Task: estimate the DFT (r2SCAN) result for Hf2In4Ga (space group P4/mbm).
Answer: interband imaginary permittivity ε″ at 3 eV 18 and interband imaginary permittivity ε″ at 5 eV 9.1

Q: What does DFT (r2SCAN) give for La3Mg7Al4 (space group C2/m)?
A: The interband imaginary permittivity ε″ at 3 eV is 9.5 and the interband imaginary permittivity ε″ at 5 eV is 4.8.

Q: What does r2SCAN+rVV10 give for Ce2AmBi3 (space group P-3m1)?
A: The interband imaginary permittivity ε″ at 0.5 eV is 12, the interband imaginary permittivity ε″ at 0.75 eV is 11, the interband imaginary permittivity ε″ at 1 eV is 17, the interband imaginary permittivity ε″ at 1.25 eV is 13, the interband imaginary permittivity ε″ at 1.5 eV is 11 and the interband imaginary permittivity ε″ at 2 eV is 11.

Task: estimate the DFT (r2SCAN) result for TbNiGe₃ (terbium nickel germanide) (space group Cmmm, orthorhombic).
Answer: interband imaginary permittivity ε″ at 3 eV 15 and interband imaginary permittivity ε″ at 5 eV 11

Q: What does DFT (r2SCAN) give for intermetallic Mg₂RuGa₃ (space group Cmcm, orthorhombic)?
A: The interband imaginary permittivity ε″ at 3 eV is 19 and the interband imaginary permittivity ε″ at 5 eV is 10.

Task: estimate the DFT (r2SCAN) result for intermetallic Sc₂Mg₃Pt₄ (space group C2/m, monoclinic).
Answer: interband imaginary permittivity ε″ at 0.5 eV 66, interband imaginary permittivity ε″ at 0.75 eV 59, interband imaginary permittivity ε″ at 1 eV 53, interband imaginary permittivity ε″ at 1.25 eV 45, interband imaginary permittivity ε″ at 1.5 eV 25 and interband imaginary permittivity ε″ at 2 eV 14

Q: What does DFT (r2SCAN) give for Nd₂CdGe₂ (neodymium cadmium germanide) (space group P4/mbm, tetragonal)?
A: The interband imaginary permittivity ε″ at 3 eV is 18 and the interband imaginary permittivity ε″ at 5 eV is 7.7.

Task: estimate the DFT (r2SCAN) result for intermetallic Zr₃Rh₄ (space group R3̄, rhombohedral).
Answer: interband imaginary permittivity ε″ at 3 eV 20 and interband imaginary permittivity ε″ at 5 eV 14

Q: What does DFT (r2SCAN) give for intermetallic MgZr₃ (space group I4/mmm, tetragonal)?
A: The interband imaginary permittivity ε″ at 0.5 eV is 86, the interband imaginary permittivity ε″ at 0.75 eV is 67, the interband imaginary permittivity ε″ at 1 eV is 56, the interband imaginary permittivity ε″ at 1.25 eV is 44, the interband imaginary permittivity ε″ at 1.5 eV is 32 and the interband imaginary permittivity ε″ at 2 eV is 21.

Q: What does DFT (r2SCAN) give for intermetallic LaNb₆Sn₆ (space group P6/mmm, hexagonal)?
A: The interband imaginary permittivity ε″ at 3 eV is 17 and the interband imaginary permittivity ε″ at 5 eV is 13.

Q: What does DFT (r2SCAN) give for Nd₂MgGe₂ (neodymium magnesium germanide) (space group P4/mbm, tetragonal)?
A: The interband imaginary permittivity ε″ at 0.5 eV is 14, the interband imaginary permittivity ε″ at 0.75 eV is 18, the interband imaginary permittivity ε″ at 1 eV is 15, the interband imaginary permittivity ε″ at 1.25 eV is 14, the interband imaginary permittivity ε″ at 1.5 eV is 17 and the interband imaginary permittivity ε″ at 2 eV is 18.

Q: What does DFT (r2SCAN) give for intermetallic Sc₂Co₃Zn (space group P6₃/mmc, hexagonal)?
A: The interband imaginary permittivity ε″ at 0.5 eV is 61, the interband imaginary permittivity ε″ at 0.75 eV is 35, the interband imaginary permittivity ε″ at 1 eV is 40, the interband imaginary permittivity ε″ at 1.25 eV is 38, the interband imaginary permittivity ε″ at 1.5 eV is 29 and the interband imaginary permittivity ε″ at 2 eV is 24.

Task: estimate the DFT (r2SCAN) result for spinel CuRh₂Se₄.
Answer: interband imaginary permittivity ε″ at 0.5 eV 25, interband imaginary permittivity ε″ at 0.75 eV 16, interband imaginary permittivity ε″ at 1 eV 5.9, interband imaginary permittivity ε″ at 1.25 eV 8.9, interband imaginary permittivity ε″ at 1.5 eV 13 and interband imaginary permittivity ε″ at 2 eV 14

Task: estimate the DFT (r2SCAN) result for intermetallic Pd₂Pt₂Zn (space group Immm, orthorhombic).
Answer: interband imaginary permittivity ε″ at 0.5 eV 96, interband imaginary permittivity ε″ at 0.75 eV 71, interband imaginary permittivity ε″ at 1 eV 57, interband imaginary permittivity ε″ at 1.25 eV 44, interband imaginary permittivity ε″ at 1.5 eV 36 and interband imaginary permittivity ε″ at 2 eV 23

Task: estimate the DFT (r2SCAN) result for ScCoRuGe (scandium cobalt ruthenium germanide) (space group F4̄3m, cubic).
Answer: interband imaginary permittivity ε″ at 0.5 eV 24, interband imaginary permittivity ε″ at 0.75 eV 18, interband imaginary permittivity ε″ at 1 eV 29, interband imaginary permittivity ε″ at 1.25 eV 30, interband imaginary permittivity ε″ at 1.5 eV 30 and interband imaginary permittivity ε″ at 2 eV 19

Q: What does DFT (r2SCAN) give for Ni5CuGe2 (space group Pbam)?
A: The interband imaginary permittivity ε″ at 3 eV is 9.9 and the interband imaginary permittivity ε″ at 5 eV is 10.